Relaxed structures from a DFT study of interstitial O near the interface of SiO2 on the polar faces of Al0.25Ga0.75N

They can include metastable forms and reference structures, such as a clean host or a free molecule. Learned potentials proposed many of the starting structures, and made any amorphous part.

A periodic cell (Al20Ga59H6N75O74Si33, charge +2), relaxed in HSE06:
267
Lattice="11.4786 0 0 -0.4415 11.4701 0 0.8757 -0.6175 24.9292" pbc="T T T"
N 2.32 8.847 0.389
N 8.546 7.21 0.482
N 0.221 6.416 0.608
N 5.439 7.938 0.633
N 4.637 11.086 0.584
N 9.437 4.176 0.669
N 6.267 4.975 0.697
N 7.242 1.938 0.835
N 10.778 9.567 0.847
N 7.796 10.34 0.84
N 1.888 0.409 0.89
N 10.374 1.128 0.935
N 1.066 3.375 0.897
N 4.15 2.669 0.99
N 3.309 5.691 0.971
Ga 10.368 7.708 1.226
Ga 4.107 9.318 1.208
Ga 11.202 4.703 1.344
Ga 8.111 5.44 1.297
Ga 1.909 7.057 1.263
Ga 7.253 8.54 1.324
Al 1.07 10.061 1.311
Ga 6.81 0.113 1.368
Ga 3.756 0.831 1.372
Ga 9.034 2.407 1.425
Al 5.064 6.232 1.439
Al 0.586 1.642 1.503
Ga 5.925 3.201 1.457
Al 9.502 10.852 1.461
Ga 2.783 3.88 1.597
N 8.06 5.457 3.236
N 2.004 7.013 3.237
N 10.314 7.709 3.19
N 7.183 8.488 3.248
N 4.135 9.226 3.195
N 1.131 9.977 3.204
N 6.794 0.103 3.296
N 3.747 0.849 3.311
N 0.639 1.636 3.348
N 8.998 2.414 3.349
N 11.2 4.693 3.279
N 5.044 6.233 3.301
N 9.464 10.789 3.317
N 5.934 3.23 3.368
N 2.825 3.97 3.475
Ga 1.967 0.324 3.915
Ga 9.425 4.212 3.946
Al 3.287 5.748 3.944
Ga 0.196 6.477 3.9
Ga 8.549 7.234 3.906
Al 5.452 8.003 3.896
Al 2.413 8.757 3.895
Ga 10.807 9.495 3.878
Ga 7.68 10.286 3.936
Ga 4.6 11.018 3.94
Ga 10.336 1.117 3.959
Ga 7.23 1.892 3.976
Ga 4.168 2.643 3.998
Ga 1.029 3.423 4.006
Al 6.349 4.98 3.95
N 1.958 0.339 5.839
N 6.35 4.973 5.824
N 3.258 5.761 5.827
N 8.549 7.25 5.842
N 5.44 8.032 5.785
N 2.43 8.738 5.807
N 10.797 9.509 5.811
N 10.335 1.111 5.876
N 7.21 1.845 5.897
N 4.149 2.644 5.912
N 1.006 3.44 5.913
N 9.464 4.218 5.875
N 0.211 6.451 5.852
N 7.643 10.312 5.873
N 4.621 11.006 5.886
Al 1.952 6.984 6.443
Al 6.787 0.091 6.499
Ga 3.72 0.836 6.507
Ga 0.632 1.615 6.507
Ga 9.001 2.398 6.477
Ga 5.925 3.189 6.523
Ga 2.803 3.958 6.478
Al 11.202 4.699 6.485
Ga 8.104 5.468 6.536
Ga 5.035 6.251 6.524
Ga 10.328 7.745 6.48
Ga 7.199 8.511 6.515
Al 4.165 9.254 6.47
Ga 1.078 10.028 6.475
Ga 9.453 10.778 6.468
N 1.947 6.958 8.331
N 6.78 0.108 8.384
N 3.691 0.881 8.445
N 0.667 1.572 8.434
N 8.995 2.384 8.385
N 2.828 3.917 8.402
N 11.199 4.668 8.355
N 10.298 7.769 8.413
N 4.198 9.23 8.369
N 1.085 10.091 8.426
N 9.459 10.763 8.392
N 5.887 3.226 8.458
N 8.055 5.444 8.474
N 5.081 6.245 8.5
N 7.156 8.48 8.464
Ga 2.4 8.757 8.926
Ga 10.325 1.097 8.992
Ga 7.228 1.906 9.043
Al 4.134 2.674 8.957
Ga 9.433 4.164 9.039
Ga 3.295 5.683 9.046
Ga 0.137 6.462 8.961
Ga 7.678 10.282 9.017
Ga 4.581 11.04 9.041
Al 1.975 0.365 9.07
Ga 1.049 3.388 9.058
Ga 8.535 7.239 9.12
Ga 10.798 9.536 9.097
Al 6.34 4.951 9.153
Al 5.443 8.007 9.16
N 4.101 2.722 10.787
N 2.375 8.681 10.848
N 10.312 1.111 10.887
N 9.446 4.101 10.942
N 0.173 6.484 10.878
N 7.711 10.288 10.927
N 2.009 0.383 11.013
N 7.268 1.909 10.984
N 1.003 3.304 10.997
N 3.219 5.72 11.021
N 4.546 11.019 11.017
N 6.328 4.927 11.104
N 8.552 7.238 11.051
N 5.36 8.074 11.139
N 10.846 9.576 11.086
Al 1.893 6.95 11.191
Ga 6.808 0.106 11.528
Ga 3.82 0.997 11.518
Ga 11.21 4.668 11.541
Al 0.561 1.53 11.572
Al 9.036 2.364 11.564
Ga 5.833 3.077 11.586
Al 3.959 9.327 11.645
Ga 1.197 10.044 11.587
Ga 9.45 10.827 11.56
Ga 2.763 3.888 11.656
Ga 8.172 5.404 11.675
Ga 7.234 8.535 11.687
Ga 4.989 6.214 11.803
Ga 10.347 7.735 11.754
O 5.074 1.97 13.036
O 2.678 9.714 13.09
O 11.712 0.921 13.178
H 2.818 3.779 13.178
O 6.926 -0.087 13.296
O 9.321 2.123 13.252
O 11.372 5.147 13.274
H 10.549 7.85 13.273
O 8.681 5.248 13.392
O 7.53 8.904 13.452
O 4.995 6.061 13.628
O 9.075 11.03 13.732
Si 10.298 1.066 13.958
Si 7.493 10.394 14.036
Si 10.069 5.231 14.201
Si 5.193 2.249 14.648
O 3.272 7.686 14.658
Si 2.973 9.258 14.667
O 6.362 3.39 14.8
O 4.336 10.051 14.934
Si 4.146 6.348 14.963
O 3.717 2.685 15.143
O 10.145 3.991 15.23
O 3.006 5.213 15.211
O 10.065 6.539 15.194
O 10.63 1.445 15.491
O 5.6 0.999 15.574
O 6.896 10.444 15.552
O 1.146 3.229 15.664
O 1.787 9.518 15.739
Si 2.678 3.738 15.784
Si 5.358 10.898 15.845
O 7.73 5.546 15.928
Si 11.065 2.941 16.001
Si 7.108 4.031 16.095
O 5.042 6.543 16.345
Si 8.911 6.637 16.298
O 8.545 8.221 16.526
O 10.814 9.614 16.615
O 8.13 2.972 16.761
Si 0.873 9.349 17.072
O 5.924 4.234 17.19
Si 9.374 9.358 17.335
O 2.958 3.798 17.358
O 4.892 10.542 17.352
O 10.632 3.046 17.573
O 8.524 10.711 17.639
Si 5.59 5.739 17.673
O 9.446 6.174 17.762
O 1.011 7.902 17.835
Si 9.084 2.942 18.078
O 1.348 10.473 18.155
O 6.907 6.243 18.538
Si 3.1 4.638 18.697
O 4.379 5.629 18.739
O 9.782 8.871 18.835
Si 5.336 -0.403 18.866
O 8.918 1.566 18.889
O 1.809 5.571 18.942
Si 8.425 5.744 18.935
Si 8.417 0.047 18.953
O 4.401 0.926 19.022
O 8.59 4.136 19.079
O 6.835 0.053 19.171
Si 1.358 7.093 19.206
Si 1.561 -0.393 19.637
O 1.91 1.186 19.689
O 3.318 3.443 19.766
Si 3.373 1.845 19.869
O 2.575 7.883 19.934
O 4.431 9.845 19.857
Si 9.853 9.819 20.148
O 11.092 10.842 20.12
O 11.584 6.936 20.246
O 8.917 6.428 20.327
O 8.552 10.747 20.265
Si 3.195 9.174 20.663
O 2.069 10.337 20.731
Si 10.194 7.14 21.015
O 9.972 8.715 21.307
O 3.889 1.735 21.411
O 5.984 0.101 22.207
O 3.566 8.719 22.209
Si 4.91 1.214 22.461
O 5.635 3.953 22.586
O 2.805 4.907 22.629
O 10.211 6.53 22.576
O 5.761 2.595 23.104
Si 4.261 4.936 23.167
O 1.534 7.343 23.239
O 6.028 8.681 23.163
O 8.965 4.173 23.266
O 11.638 4.189 23.281
O 5.001 6.343 23.267
O 10.193 1.912 23.404
O 7.508 6.26 23.37
Ga 1.276 5.569 23.542
Si 2.634 8.448 23.524
O 8.208 -0.544 23.577
O 1.53 0.934 23.557
O 8.643 8.351 23.564
O 10.341 10.335 23.615
Ga 6.014 10.446 23.553
O 4.078 0.633 23.729
Ga 7.272 4.36 23.731
Si 9.097 6.823 23.691
O 1.921 9.905 23.66
Si 10.32 3.453 23.792
Si 6.222 7.28 23.807
Ga 11.269 0.581 23.893
Si 8.868 9.879 24.011
Si 2.655 -0.044 24.086
H 8.171 1.27 24.745
O 4.296 4.306 24.663
H 1.999 2.701 24.808
H 11.599 9.06 24.759
H 4.975 2.162 24.917

A periodic cell (Al40Ga118H12N150O147Si66, charge +2), relaxed in HSE06:
533
Lattice="11.0371 11.4701 0 -11.9201 11.4701 0 0.8757 -0.6175 24.9292" pbc="T T T"
H -7.843 14.244 0
N 2.31 8.823 0.395
N -9.174 8.862 0.447
N -2.978 7.19 0.469
N -3.39 18.673 0.499
N 0.191 6.409 0.611
N -6.849 11.092 0.594
N 4.626 11.059 0.588
N -2.062 4.162 0.676
N 5.424 7.915 0.662
N -6.046 7.963 0.665
N -2.51 15.645 0.67
N -5.68 16.434 0.711
N 5.814 16.374 0.731
N 2.876 17.206 0.703
N -0.257 17.924 0.704
N -0.707 9.563 0.828
N -3.685 10.342 0.844
N 7.782 10.325 0.849
N -4.687 13.406 0.839
N 0.608 14.871 0.848
N -1.124 1.129 0.942
N 1.042 3.369 0.903
N -10.05 11.877 0.903
N 1.455 11.888 0.859
N -1.535 12.606 0.928
N 6.784 13.379 0.87
N 3.705 14.173 0.945
N -1.163 21.042 0.866
N 3.28 5.683 0.986
N -7.789 14.131 1.003
Ga -3.438 5.418 1.243
Ga -1.168 7.701 1.188
Ga -7.373 9.31 1.217
Ga 4.088 9.311 1.213
Ga -0.315 4.695 1.336
Ga 1.876 7.051 1.261
Ga -4.247 8.526 1.299
Ga 7.235 8.532 1.332
Al -10.423 10.055 1.319
Al 1.062 10.072 1.276
Ga 3.312 12.332 1.32
Ga -0.737 16.178 1.344
Ga -3.83 16.904 1.301
Ga 1.507 18.511 1.27
Ga -1.577 19.193 1.269
Ga -2.472 2.405 1.421
Al -1.977 10.856 1.438
Ga -5.112 11.573 1.361
Ga 6.348 11.568 1.364
Ga -8.177 12.289 1.373
Ga -2.887 13.87 1.408
Ga 2.366 15.46 1.417
Al 4.599 17.662 1.36
Al 0.566 1.637 1.503
Al 5.037 6.216 1.452
Al 9.483 10.855 1.46
Al 0.166 13.131 1.46
Ga -6.01 14.657 1.461
Ga 5.475 14.658 1.499
Ga 2.757 3.866 1.604
N -3.432 5.456 3.228
N 1.984 7.01 3.24
N -1.182 7.712 3.173
N -4.306 8.494 3.243
N -7.361 9.236 3.213
N 4.117 9.222 3.204
N 1.12 9.981 3.183
N -3.879 16.927 3.243
N -1.635 19.192 3.226
N 0.667 21.453 3.221
N -0.297 4.691 3.279
N 5.023 6.227 3.313
N 7.163 8.484 3.259
N -2.02 10.796 3.303
N 9.444 10.791 3.323
N -5.137 11.574 3.298
N 6.338 11.562 3.303
N -8.189 12.32 3.319
N 3.295 12.33 3.281
N 0.197 13.119 3.316
N -2.934 13.884 3.34
N 2.378 15.478 3.348
N -0.741 16.168 3.281
N 4.579 17.7 3.261
N 1.543 18.491 3.25
N 0.622 1.636 3.352
N 8.537 13.881 3.355
N -6.001 14.697 3.375
N 5.476 14.685 3.406
N 2.807 3.966 3.484
Ga -0.684 9.495 3.848
Ga -2.082 4.219 3.929
Al 3.263 5.746 3.942
Ga 0.17 6.479 3.882
Ga -2.95 7.228 3.879
Al -6.041 7.994 3.861
Al 5.432 8.002 3.896
Al 2.393 8.759 3.882
Ga -3.806 10.281 3.913
Ga 7.661 10.284 3.934
Ga -6.889 11.016 3.935
Ga 4.578 11.027 3.922
Ga -9.97 11.795 3.912
Ga 1.519 11.801 3.875
Ga -1.581 12.595 3.928
Ga 3.689 14.135 3.945
Ga 0.605 14.912 3.945
Ga -2.507 15.679 3.937
Al 5.889 16.456 3.915
Al 2.837 17.226 3.905
Ga -0.258 17.954 3.888
Ga -3.394 18.703 3.915
Al 1.957 20.231 3.893
Ga -1.132 20.975 3.886
Ga 1.005 3.424 4.001
Ga 9.873 12.592 3.953
Ga -4.698 13.358 3.965
Ga 6.77 13.353 3.975
Ga -7.767 14.109 3.995
Al -5.588 16.447 3.95
N 3.241 5.762 5.829
N 0.195 6.452 5.845
N -2.942 7.252 5.829
N -6.052 8.031 5.767
N 5.424 8.032 5.789
N 2.413 8.739 5.801
N -0.693 9.511 5.792
N -9.975 11.812 5.843
N 1.505 11.811 5.813
N -5.585 16.444 5.827
N 5.893 16.449 5.806
N 2.802 17.23 5.803
N -0.246 17.925 5.85
N 1.973 20.212 5.811
N -1.139 20.985 5.822
N 0.991 3.441 5.913
N -2.03 4.218 5.869
N -3.845 10.315 5.862
N 7.627 10.31 5.878
N -6.868 11.009 5.887
N 4.603 11.009 5.878
N -1.592 12.587 5.856
N 9.879 12.582 5.877
N -4.72 13.318 5.893
N 6.754 13.312 5.902
N -7.784 14.116 5.915
N 3.679 14.123 5.878
N 0.562 14.918 5.869
N -2.47 15.69 5.87
N -3.39 18.72 5.853
Al 1.933 6.987 6.432
Ga -2.035 10.782 6.441
Al 1.499 18.453 6.424
Ga 0.616 1.617 6.498
Ga 2.787 3.958 6.468
Al -0.295 4.701 6.471
Ga -3.392 5.471 6.512
Ga 5.019 6.252 6.519
Ga -1.167 7.748 6.457
Ga -4.292 8.511 6.488
Ga 7.182 8.512 6.514
Al -7.323 9.253 6.453
Al 4.147 9.259 6.458
Ga 1.063 10.034 6.451
Ga 9.435 10.781 6.465
Al -5.142 11.561 6.484
Al 6.327 11.561 6.49
Ga -8.211 12.306 6.499
Ga 3.263 12.316 6.478
Ga 0.185 13.095 6.469
Ga -2.927 13.868 6.459
Ga 8.543 13.872 6.465
Ga -6.007 14.658 6.514
Ga 5.461 14.664 6.487
Ga 2.348 15.434 6.454
Al -0.725 16.169 6.457
Ga -3.829 16.937 6.531
Ga 4.58 17.722 6.497
Ga -1.606 19.215 6.472
Ga 0.623 21.5 6.469
N -0.292 4.672 8.346
N 1.934 6.964 8.326
N -0.73 16.138 8.336
N 1.496 18.43 8.32
N 0.653 1.575 8.43
N 2.816 3.92 8.397
N -1.194 7.774 8.398
N -4.336 8.484 8.448
N -7.291 9.232 8.36
N 4.184 9.234 8.364
N -10.406 10.092 8.425
N 1.073 10.096 8.41
N -2.031 10.768 8.373
N 9.444 10.766 8.392
N -5.15 11.581 8.374
N 6.323 11.578 8.38
N -8.241 12.354 8.442
N 3.236 12.356 8.427
N 0.216 13.049 8.408
N -2.935 13.857 8.371
N 8.54 13.856 8.378
N 5.429 14.7 8.435
N 2.375 15.391 8.384
N -1.636 19.24 8.411
N -3.437 5.447 8.459
N -6.41 6.247 8.485
N 5.068 6.248 8.5
N 7.141 8.482 8.467
N -6.045 14.7 8.454
N -3.878 16.916 8.473
Ga 0.122 6.467 8.944
Ga 2.386 8.764 8.916
Al -7.798 14.147 8.947
Al 3.681 14.148 8.937
Ga -0.314 17.932 8.942
Ga 1.949 20.228 8.913
Ga 1.035 3.392 9.044
Ga -2.06 4.168 9.021
Ga 3.281 5.686 9.036
Ga -3.811 10.283 8.995
Ga 7.663 10.285 9.01
Ga -6.907 11.04 9.024
Ga 4.565 11.044 9.028
Al 1.521 11.84 9.044
Ga -1.602 12.571 8.967
Ga 9.869 12.572 8.982
Ga -4.701 13.378 9.028
Ga 6.769 13.382 9.024
Ga 0.598 14.86 9.036
Ga -2.496 15.635 9.021
Ga 2.844 17.154 9.027
Ga -2.958 7.241 9.098
Al -6.046 8.007 9.143
Ga -0.694 9.54 9.073
Al -9.959 11.837 9.057
Al -5.593 16.424 9.146
Al 5.886 16.423 9.13
Ga -3.398 18.711 9.114
Ga -1.136 21.007 9.086
Al 5.427 8.011 9.156
N 2.363 8.689 10.844
N -7.83 14.195 10.78
N 3.65 14.195 10.771
N 1.924 20.153 10.841
N -2.042 4.104 10.928
N 0.159 6.489 10.863
N -3.778 10.291 10.91
N 7.699 10.291 10.922
N -1.617 12.586 10.867
N 9.86 12.585 10.88
N -2.483 15.575 10.928
N -0.278 17.955 10.863
N 0.994 3.308 10.985
N 3.206 5.725 11.014
N -2.938 7.242 11.034
N -6.941 11.021 11.005
N 4.533 11.022 11.012
N -9.924 11.856 11.002
N 1.555 11.857 10.993
N -4.66 13.382 10.971
N 6.814 13.384 10.97
N 0.553 14.777 10.978
N 2.77 17.19 11.006
N -3.38 18.711 11.049
N -6.128 8.075 11.13
N 5.347 8.08 11.139
N -0.646 9.58 11.067
N -5.605 16.402 11.102
N 5.879 16.399 11.087
N -1.086 21.048 11.08
Al 1.878 6.956 11.174
Al 1.443 18.42 11.171
Ga -0.279 4.673 11.524
Ga -2.04 10.831 11.534
Ga 9.437 10.83 11.549
Ga -5.121 11.579 11.514
Ga 6.354 11.582 11.518
Ga -8.113 12.466 11.493
Ga 3.364 12.472 11.497
Al -2.892 13.837 11.547
Ga -0.719 16.141 11.523
Al 0.55 1.537 11.558
Ga 2.751 3.892 11.646
Al -7.528 9.329 11.636
Ga -10.293 10.046 11.568
Ga 1.18 10.05 11.568
Al 0.109 13.005 11.551
Al 8.582 13.839 11.55
Ga -6.096 14.549 11.574
Ga 5.381 14.552 11.574
Ga 2.311 15.36 11.642
Ga -3.315 5.407 11.658
Ga -1.144 7.739 11.735
Ga -4.254 8.539 11.672
Ga 7.222 8.541 11.684
Al 3.944 9.333 11.652
Ga -3.758 16.876 11.665
Ga -1.581 19.206 11.742
Ga 4.974 6.221 11.799
Ga 4.54 17.682 11.789
O -6.841 13.451 13.027
O 4.623 13.458 13.029
O -8.79 9.729 13.085
O 2.674 9.709 13.104
O 0.231 0.941 13.17
H 2.809 3.788 13.169
O -0.213 12.398 13.159
O -2.603 13.596 13.235
O 8.872 13.604 13.24
H 2.36 15.248 13.165
O -0.099 5.148 13.258
H -0.941 7.857 13.253
O -4.998 11.383 13.283
O 6.489 11.402 13.287
O -0.556 16.618 13.258
H -1.374 19.317 13.261
O -2.786 5.259 13.373
O -3.953 8.909 13.439
O 7.523 8.919 13.449
O -3.245 16.714 13.383
O 4.97 6.086 13.627
O 4.553 17.497 13.614
O -2.407 11.035 13.719
O 9.076 11.04 13.72
Si -1.624 12.541 13.943
Si 9.852 12.55 13.946
Si -3.987 10.398 14.025
Si 7.491 10.411 14.031
Si -1.401 5.239 14.186
Si -1.856 16.699 14.189
Si -6.728 13.726 14.638
Si 4.757 13.739 14.642
O 2.847 19.149 14.596
O 3.255 7.701 14.701
Si -8.492 9.25 14.654
Si 2.986 9.281 14.691
O -5.562 14.869 14.8
O 5.934 14.876 14.774
O -7.133 10.04 14.946
O 4.369 10.058 14.911
Si 3.706 17.81 14.946
Si 4.132 6.359 14.972
O -8.208 14.158 15.126
O -1.325 4.001 15.217
O 2.998 5.215 15.215
O -1.395 6.549 15.175
O 3.287 14.178 15.153
O -1.77 15.462 15.219
O 2.558 16.689 15.218
O -1.858 18.007 15.182
O -0.855 1.453 15.48
O -4.575 10.455 15.544
O -1.288 12.92 15.475
O 6.909 10.472 15.551
O -6.324 12.471 15.558
O 5.164 12.484 15.562
O 1.145 3.229 15.671
O -9.669 9.475 15.74
O 0.711 14.7 15.664
Si 2.677 3.736 15.783
O 1.851 9.581 15.806
Si -6.114 10.903 15.846
Si 5.365 10.915 15.847
Si 2.24 15.216 15.808
O -3.733 5.576 15.896
O -4.191 17.021 15.919
Si -0.42 2.946 15.999
Si -0.85 14.413 15.993
Si -4.813 15.507 16.094
Si 6.675 15.532 16.065
O 5.042 6.541 16.346
O -6.44 6.563 16.323
Si -2.542 6.657 16.287
Si -3.007 18.109 16.292
O 8.559 8.225 16.521
O -2.858 8.252 16.525
O -0.598 9.681 16.643
O -1.069 21.043 16.625
O 7.691 14.47 16.735
O -3.787 14.448 16.753
Si 0.931 9.427 17.146
O 5.482 15.727 17.148
Si 0.467 20.775 17.085
O -5.993 15.706 17.192
Si 9.404 9.347 17.338
Si -2.039 9.39 17.348
O 4.885 10.551 17.342
O 2.98 3.781 17.352
O -6.568 10.566 17.357
O 2.501 15.28 17.38
O -0.86 3.045 17.567
O -2.925 10.724 17.639
O 8.579 10.716 17.629
O -1.288 14.518 17.562
Si 5.586 5.739 17.678
O -2.022 6.169 17.743
Si 5.144 17.223 17.654
O -2.475 17.642 17.754
O 1.043 7.97 17.898
O 0.606 19.332 17.853
Si -2.413 2.954 18.067
O -10.085 10.441 18.149
Si -2.835 14.417 18.073
O 1.395 10.56 18.23
O 6.905 6.246 18.535
O -4.568 6.266 18.489
Si 3.09 4.634 18.689
O 4.371 5.625 18.736
Si 2.689 16.075 18.746
O 3.945 17.1 18.722
O -1.618 8.917 18.844
O -2.13 20.326 18.84
O 1.784 5.557 18.887
Si -3.059 5.762 18.916
Si 4.911 11 18.889
Si -6.555 11.067 18.882
Si 7.999 11.503 18.946
O -3.002 13.046 18.886
O 8.432 13.042 18.862
Si -3.494 17.22 18.934
Si -3.467 11.515 18.965
O -7.472 12.411 19.047
O 1.402 17.014 19.025
O -2.9 4.151 19.062
O 4.01 12.334 19.096
O -3.331 15.611 19.07
Si 1.353 7.076 19.233
O 6.428 11.412 19.166
O -5.048 11.491 19.19
Si 0.942 18.54 19.248
O 1.935 1.181 19.645
Si -10.322 11.068 19.622
O 3.315 3.446 19.765
O 4.437 9.718 19.793
O -7.032 9.838 19.848
Si 1.218 11.088 19.764
O 2.942 14.881 19.791
Si -8.532 13.316 19.872
O 2.607 7.774 19.977
O 1.655 12.623 20.011
O 2.135 19.366 19.968
Si 9.884 9.812 20.149
O 11.132 10.82 20.096
Si 3.136 13.309 20.067
Si -1.549 9.842 20.178
O -0.315 10.873 20.193
O -2.58 6.478 20.281
O 0.094 6.894 20.26
O -2.857 10.768 20.27
O 8.607 10.768 20.262
O -3.002 17.906 20.32
O -0.338 18.393 20.254
Si 3.248 9.071 20.687
Si -8.261 9.185 20.687
O -9.372 10.366 20.733
O 2.108 10.208 20.79
Si -1.304 7.127 21.033
Si -1.724 18.601 21.03
O -1.455 8.714 21.312
O -1.927 20.182 21.311
O -8.048 13.21 21.423
O 3.926 13.36 21.474
O 5.347 11.212 22.106
O 3.607 8.586 22.222
O -7.884 8.774 22.224
O -5.936 11.587 22.21
Si -7.033 12.671 22.475
O 2.759 4.907 22.648
O -1.371 6.477 22.556
Si 4.825 12.647 22.578
O -6.331 15.406 22.606
O -1.738 17.985 22.579
O -6.197 14.054 23.13
Si 4.214 4.91 23.192
O 6.063 8.607 23.172
O -5.381 8.723 23.161
O -3.014 15.562 23.246
O 4.961 15.731 23.203
O 1.149 18.781 23.233
O 0.058 4.23 23.268
O 4.989 6.293 23.314
O 1.494 7.355 23.263
O -0.366 15.737 23.288
O 2.362 16.182 23.33
O -1.302 1.927 23.382
O -2.666 4.154 23.388
O -4.09 6.311 23.366
O -1.686 13.377 23.4
O 6.011 13.439 23.351
O -4.413 17.7 23.4
Ga 1.208 5.578 23.545
Si 2.641 8.423 23.526
Ga 6.002 10.371 23.54
O 1.128 12.386 23.516
O 4.232 18.141 23.527
O 1.514 0.892 23.557
O 8.66 8.343 23.568
O -2.768 8.354 23.568
O 2.015 9.913 23.641
O -1.126 10.344 23.622
O 10.325 10.345 23.63
Ga -5.447 10.458 23.557
O -3.693 10.949 23.592
O 7.743 10.897 23.576
Si 2.26 19.87 23.552
Si -2.527 6.764 23.66
O -9.541 9.854 23.697
O -7.864 12.077 23.732
O 3.708 12.158 23.732
Ga 6.603 15.21 23.708
Ga -4.68 15.802 23.746
Ga 0.81 17.045 23.679
Si -2.832 18.288 23.707
Si -1.254 3.472 23.792
Si 6.212 7.227 23.842
Si -5.328 7.3 23.816
Si -1.627 14.919 23.789
Si 3.803 16.587 23.829
Ga -0.239 0.599 23.897
Ga -0.605 12.047 23.88
Si -2.601 9.873 24.008
Si 8.855 9.873 24.018
Si 2.301 11.455 24.036
Si -9.283 11.385 24.094
O 4.235 4.276 24.685
H 0.101 9.057 24.741
H -3.76 12.727 24.748
H 1.982 2.694 24.815
H 7.622 12.738 24.776
H 1.508 14.232 24.753
H -0.326 20.522 24.776
H 4.676 13.587 24.863
